First-principles data

## In$_2$GaAl$_3$N$_6$ in No. 157, P31m ordering, 33% unlike pairs
HSE06 results
remark: doubtful: it includes the strain energy of another functional's geometry
configurational energy relative to the ordered P31m structure containing 67% unlike pairs: 13.93 meV per atom

## Mg$_3$SiGe$_2$N$_6$ in No. 157, P31m ordering, 33% unlike pairs
PBE0 results
remark: doubtful: it includes the strain energy of another functional's geometry
configurational energy relative to the ordered P31m structure containing 67% unlike pairs: 9.400 meV per atom